Computed values

According to r2SCAN + T-matrix and Boltzmann transport, interstitial As in monoclinic HfO2 (charge state +3, free-carrier scattering neglected, defect concentration 1 × 10²⁰ cm⁻³, directionally averaged) (remark: this method missed its lab check on dopants that give free carriers; the defect's scattering is probably a little low; the host's anharmonic force constants fit less well than usual) has a kL (T = 300 K, boundary scattering length 20 nm) of 4.21 W m-1 K-1, a kL (T = 300 K, boundary scattering length 100 nm) of 6.11 W m-1 K-1 and a kL (T = 300 K, boundary scattering length 1000 nm) of 8.43 W m-1 K-1.
According to r2SCAN meta-GGA, N_i at the mixed-type threading dislocation (b = a+c) in hexagonal AlN in P6_3mc, hexagonal (1/3⟨11-23⟩(1-100) slip system, dislocation line along [0001], lowest-energy core configuration found, 1 defect per 10.0 Å of dislocation length) (remark: not checked against measurements) has a 0/-1 charge-state transition energy in the bulk crystal, away from the dislocation, referenced to the bulk valence band edge of 2.13 eV and a -1/-3 charge-state transition energy in the bulk crystal, away from the dislocation, referenced to the bulk valence band edge of 4.38 eV.
According to ωB97M-V on a saddle from the learned potential OrbMol-v2, the gas-phase oxidative addition MoI4 + N2H4 → Mo(NH2)2I4 (remark: not checked against measurements; DFT didn't confirm this saddle) has a transition-state energy without ZPE or thermal corrections vs. the free reactants (singlet route, step 2 of 2) of 89.8 kJ mol⁻¹.
At the RPBE on r2SCAN geometries level, substitutional Fe on the Ir site in tetragonal IrO2 in P4_2/mnm, tetragonal (chemical-potential range limited by precipitation of the pure elements or by vacancies forming spontaneously, without other compounds as competing phases) (remark: not checked against measurements) shows a Fe impurity formation energy in the Ir-rich limit, referenced to bulk Fe of -1.33 eV and a Fe impurity formation energy in the O-rich limit, referenced to bulk Fe of -3.16 eV.
At the ωB97M-V/SMD//B3LYP-D4 with no outer waters level, the aqueous conversion of [Co(C6H6NO6)(H2O)2]⁻ (distorted octahedral, quartet, ligand bound by 1 amine N and 3 carboxyl O) to [Co(C6H6NO6)(H2O)3]⁻ (capped octahedral, quartet, ligand bound by 1 amine N and 3 carboxyl O) (balanced by liquid water; ligand, in any protonation state: nitrilotriacetate) (remark: not checked against measurements) shows a standard-state Gibbs free energy change (25 °C) of 11.0 kJ mol⁻¹.
According to ωB97M-V/SMD//B3LYP-D4, the reaction of S(O)2(OH)(OOH) with Si(SiH3)4 in water to give H2SO4 and Si(SiH3)3(OSiH3) (undissociated solutes at 1 mol L⁻¹ in pure water, no explicit solvent molecules) (remark: checked against only a few measurements) has a ΔG_rxn at 25 °C of -487.1 kJ mol⁻¹ and a reaction electronic energy of -489.8 kJ mol⁻¹.
At the rev-vdW-DF2 level, Si2H6 adsorbed on Mo(110) precovered with 3.6 Br per nm² (1.12 nm² cell) (remark: this method missed its lab check on clean surfaces; an adsorbate has partly split; it may split as it lands) shows an adsorption energy (negative values indicate binding) of -3.82 eV.
At the r2SCAN-D4//ωB97X-D3(BJ) level, the gas-phase protolysis Ti(CH3)2Cp2 + HCOOH → Ti(HCOO)(CH3)Cp2 + CH4 (remark: the same calculation in ωB97M-V missed its lab check on activation energies) shows an enthalpic barrier at 298 K from infinitely separated reactants along the singlet reaction path of 15.0 kJ mol⁻¹.
At the r2SCAN meta-GGA level, an O atom (bonded to 1 Ga and 2 Zn; to 1 Ga and 3 Zn without the defect; 3.13 Å from the defect) at interstitial H (charge -1; as H on metal; nearest metals In at 1.8 Å, In at 1.9 Å, Zn at 2.8 Å, Ga at 2.9 Å and Zn at 3.2 Å) in amorphous InGaZnO_x (In/Ga/Zn molar ratio 5/1/3) (remark: not checked against measurements; a learned potential made the glass; usually not the lowest form at this charge; without the cell's charged background, about 0.2 eV higher per unit of positive charge; with the core hole its sign may differ) shows an O 1s binding energy shift in the initial-state approximation, relative to the O mean in the pristine film of 0.14 eV and an initial-state ΔBE(O 1s) vs. the same atom without the defect of -0.20 eV.
At the r2SCAN-D4//rev-vdW-DF2 level, gaseous Mg4(OiPr)4(Me)4 in the saturated vapor over solid Mg4(OiPr)4(Me)4 (molecular crystal, SG P2/c, 2 f.u./primitive cell) (remark: the same calculation in rev-vdW-DF2 missed its lab check on differences between like compounds; melting and decomposition are ignored; this method overstates metal-organics' vapor pressures, on average over tenfold) shows an equilibrium mole fraction at the temperature corresponding to a vapor pressure of 1 mmHg of 1.
According to HSE06 hybrid DFT, Al on Si's site next to Mg on Si's site in 4H-SiC in P63mc (in its lowest form at each charge) (remark: the spin is unsure; not checked against measurements) has an algebraically smallest eigenvalue of Pij, the elastic dipole tensor, in the 0 charge state (positive if the crystal expands) of 14.3 eV, an intermediate eigenvalue of the elastic dipole tensor in charge state 0 (positive for lattice expansion) of 15.9 eV and an elastic dipole tensor, max. principal value (q = 0, > 0 for expansion) of 18.2 eV.
At the rev-vdW-DF2 level, SiCl4 on Si-terminated IrSi(011) (cell axes b < a < c) pre-covered with 19.1 Ir/nm² (slab cell with a surface area of 1.57 nm²) (remark: the surface itself rearranges) shows a net Bader charge of the adsorbate of 0.07 e, a Δφ on adsorption of -0.58 eV and an ω_max of the adsorbate (harmonic) of 604 cm-1.
At the LAK on r2SCAN geometries level, a Ga atom (bonded to 4 O; 3.19 Å from the defect) at interstitial H (charge -1; as H on metal; nearest metals Ga at 1.9 Å, In at 1.9 Å, Ga at 3.0 Å, Ga at 3.2 Å and Ga at 3.3 Å) in amorphous InGaZnO_x (In/Ga/Zn molar ratio 2/3/1) (remark: such values missed their lab check; a learned potential made the glass; usually not the lowest form at this charge) shows a NQCC C_Q for Ga-71 of 13.4 MHz.
At the r2SCAN meta-GGA level, the 12 non-hydroxyl O atoms (those within 4 Å of the defect) at interstitial H (charge +1; as a hydroxyl; nearest metals In at 2.6 Å, Ga at 2.6 Å, In at 2.7 Å, In at 3.1 Å and In at 3.2 Å) in amorphous InGaZnO_x (In/Ga/Zn molar ratio 2/1/3) (remark: not checked against measurements; a learned potential made the glass; includes a lasting rearrangement of the glass; without the cell's charged background, about 0.2 eV higher per unit of positive charge) shows an average initial-state O 1s core-level binding energy shift relative to the same atoms in the defect-free structure of -0.04 eV.
At the rev-vdW-DF2 level, the band of the antisymmetric Si-Cl stretch of Cl bonded to Si (one mode per cell) at the reacting site after the step SiH2Cl2(g) → SiHCl2* + H* (at an adatom and the nearest rest atom (bare Si and bare Si)) on clean, adatom-reconstructed silicon(111)-2×2 surface (1.5 nm² per periodic cell) (remark: not checked against measurements; the product may have lower forms) shows an IR intensity per cell with the field normal to the surface of 1.0 km/mol.
According to DD-r2SCAN + one-dimensional multiphonon theory with HSE06 coupling, an Y vacancy defect in cubic Y2O3 in Ia-3, cubic (Y site surrounded by 6 O atoms averaging 2.28 Å away, m_tot(q = 0) = 1 μB, m_tot(q = -1) = 0 μB) (remark: one charge is never the lowest (negative U); the host also self-traps holes; from an extrapolated curve; such values missed their lab check badly, and real capture can be far faster) has a hole capture cross-section σp at 300 K via direct multiphonon emission, defect charge q = -1 before capture of 2.7e-16 cm².
At the HSE06-D3(BJ)//r2SCAN+rVV10 level, the reaction AlMe3 → AlMe2* + Me* (dissociative adsorption) on bare rutile TiO2(110) (in-plane supercell area 1.15 nm²) (remark: not checked against measurements; other bonds change too; sensitive to the slab's thickness) shows a product energy referenced to the separated reactants of -2.10 eV.
At the harmonic transition-state theory on RPBE//rev-vdW-DF2 level, the reaction Ru(C6H6)(chd)* → Ru(cyclo[CCHCHCHCHCH])(chd)* + H* on Al-terminated RuAl(100) precovered with 22.3 Ru per nm² (1.61 nm² cell, chd: 1,3-cyclohexadiene) (remark: the barrier may be far too high, as the path may not begin at the reactant's lowest pose; the program warned about an electronic state; the search may have missed a lower arrangement of the layer; a lower path, on which other bonds change too, may exist; the barrier may be too low, as DFT didn't follow the whole path; may be too fast, as any rise to the separated fragments isn't counted) shows a log10 of the reaction probability per incident gas molecule at 300 °C of 0.0.
According to harmonic transition-state theory on r2SCAN+rVV10//rev-vdW-DF2, the CH3CH(CH2)CH3 ligand dissociation Al(CH3CH(CH2)CH3)3* → Al(CH3CH(CH2)CH3)2* + CH3CH(CH2)CH3* on the Al/Ni-terminated (110) surface of NiAl at a CO precoverage of 7.3 nm⁻² (slab cell with a surface area of 1.64 nm²) (remark: the same calculation in rev-vdW-DF2 missed its lab check on clean surfaces' barriers; the barrier may be far too high, as the top wasn't joined to the reactant; any barrier to entering the layer is left out; no saddle, as the path falls straight to the products; may be too fast, as any rise to the separated fragments isn't counted) has a log10 of the reactive sticking probability at 300 °C, assuming no blocking by the layer of -8.1.
At the DFT (PBEsol) level, Co replacing Ti at the (101) twin boundary of C54-type TiSi2 (1.24 solute atoms nm⁻², cell setting with a shortest and c longest) (remark: not checked against measurements) shows an energy of segregation from the same kind of site in bulk TiSi2 to the most stable site (negative if bound) of -0.08 eV.
At the RPBE on r2SCAN geometries level, substitutional Zr on the Ni site in trigonal Ni2Al3 in P-3m1, trigonal (chemical-potential range limited by precipitation of the pure elements or by vacancies forming spontaneously, without other compounds as competing phases) (remark: not checked against measurements) shows a Zr impurity formation energy in the Ni-rich limit, referenced to bulk Zr of 2.49 eV and a Zr impurity formation energy in the Al-rich limit, referenced to bulk Zr of 1.00 eV.
At the transition-state theory with Eckart tunneling on ωB97M-V//ωB97X-D3(BJ) level, the gas-phase abstraction Rh(MeCp)(chd) + CH3 → Rh(cyclo[C(CH2)CHCHCHCH])(chd) + CH4 (chd: 1,3-cyclohexadiene) (remark: not checked against measurements) shows a log10(k∞/k_coll) at 100 °C of -9.8, a log10(k∞/k_coll) at 200 °C of -8.8, a log10(k∞/k_coll) at 300 °C of -8.0 and a log10(k∞/k_coll) at 400 °C of -7.5.
According to DFT-LDA, orthorhombic antipolar Hf0.5Zr0.5O2 (space group No. 61, Pbca) containing gadolinium on 12.5% of its cation sites and charge-balancing oxygen vacancies on 3.12% of its O sites (epitaxially strained to the (111) plane of the polar phase at +2% biaxial strain, in its own lowest-energy orientation, single Hf14Zr14Gd4O62 SQS) (remark: not checked against measurements) has a shortest cell edge in the pseudocubic setting of 5.072 Å, an intermediate axis length of the pseudocubic unit cell of 5.124 Å and a long-axis lattice parameter of the pseudocubic cell of 5.227 Å.
At the rev-vdW-DF2 level, RuCl2(CO)3 on CH3/Ru(0001) at a precoverage of 3.9 CH3/nm² (slab cell with a surface area of 1.02 nm²) (remark: it may split as it lands) shows a shortest bond from adsorbate Ru to surface Ru of 2.67 Å, a shortest adsorbate-to-substrate C–Ru bond distance of 2.05 Å, a shortest adsorbate-to-substrate Cl–Ru bond distance of 2.43 Å, a longest Ru–C bond in the adsorbed species of 2.06 Å, a longest C–O bond in the adsorbed species of 1.20 Å and a longest Ru–Cl bond in the adsorbed species of 2.79 Å.
According to HSE06 hybrid DFT, the O interstitial near the interfaces of a ZrO2/SiO2/Si(001) gate stack (2.4 Å into the amorphous SiO2 from interface 3, the second interface of SiO2 with ZrO2, bonded to 2 Si at charge 0, bonded to 2 Si at charge -2, Fermi level at the VBM of Si, against O2 molecules) (remark: one site in one model; the defect moves or rebonds away from this site; not checked against measurements) has a defect formation energy E_f for q = 0 of 0.95 eV.
According to r2SCAN meta-GGA, zinc interstitial in amorphous Ru80P20 (largest interstitial voids as initial sites, relaxed, arithmetic mean over sites) (remark: a learned potential made the glass) has a QTAIM charge of Zn at the saddle point of the hop with the smallest migration barrier of 0.37 e, a Bader volume of Zn at the saddle point of the lowest-barrier hop of 10.9 Å^3, a local magnetic moment of Zn at the transition state of the lowest-barrier jump of 0 μB and a d_min(Zn–X), X = any atom, at the lowest-energy-barrier saddle point of 2.38 Å.
According to r2SCAN+rVV10, the band of the symmetric C-H stretch of CH3 bonded to Al (2 modes per cell) at the reacting site after the step O-SiMe3* + AlMe3 → O-AlMe2* + SiMe4 (earlier: SiMe3(NMe2) binds at O-H and loses NMe2 as HNMe2) on hydroxylated (0001) surface of α-Al2O3 at a bridging OH coverage of 15.3 nm⁻² (1.4 nm² per periodic cell) (remark: the product may have lower forms) has an avg. bond length (stretching bonds) of 1.099 Å and a Cartesian interatomic force constant along the bond of 29.1 eV/Å².
At the PBE0-D3(BJ)/SMD//B3LYP-D4 with no outer waters and a literature proton hydration energy level, the equilibrium [Ga(C10H12N2O8)]⁻(aq) + H2O ⇌ [Ga(C10H12N2O8)(OH)]²⁻(aq) + H⁺(aq) (ligand, in any protonation state: ethylenediaminetetraacetate) (remark: the same calculation in ωB97M-V/SMD missed its lab check; the method's mean absolute error on like measurements is 4.1 log units) shows a pK_a at 25 °C of 14.0.
At the rev-vdW-DF2//r2SCAN+rVV10 level, the removal of one surface atom as CuF(g) on F-adsorbed Cu(100) (θ = 1.0 F/nm², initially adsorbate-free surface) (1.01 nm² slab cell) (remark: not checked against measurements; an upper bound) shows a lowest removal energy found among the sites, with any ligands supplied by the surface of 3.80 eV.
According to LAK on r2SCAN geometries, an O atom (bonded to 4 In; 3.17 Å from the defect) at interstitial H (charge -1; as a hydroxyl; nearest metals In at 2.3 Å, In at 2.4 Å, In at 2.7 Å, In at 2.9 Å and In at 2.9 Å) in amorphous In-Ga oxide (In:Ga = 3:1) (remark: such values missed their lab check; a learned potential made the glass; metals trap two of the electrons, and in HSE06 such forms are almost never as stable as charge +1) has a ¹⁷O NMR quadrupolar coupling parameter C_Q of 1.71 MHz.
According to rev-vdW-DF2//r2SCAN+rVV10, the ligand transfer F* + SiCl3(CH3) → Cl* + SiFCl2(CH3), which hands Cl to a top Zn atom (originally bonded to 5 F) on ZnF2(110) facet (1.65 nm² slab cell) (remark: not checked against measurements) has an adsorption energy of the unreacted molecule (negative = exothermic) of -0.80 eV, an energy change of reaction, separated reactants to products after desorption of -0.76 eV, a ΔE from separated reactants to adsorbed products, prior to desorption of -0.98 eV and a desorption energy (E_des) of the gas-phase product of 0.23 eV.
At the RPBE//rev-vdW-DF2 level, atomic oxygen adsorbed as a layer on Ir(100) (slab cell with a surface area of 1.19 nm²) shows an adlayer formation energy per adsorbate at 14.3/nm², with gas-phase O2 as the reference state of -1.09 eV and an adlayer formation energy per adsorbate at 15.9/nm², with gas-phase O2 as the reference state of -0.76 eV.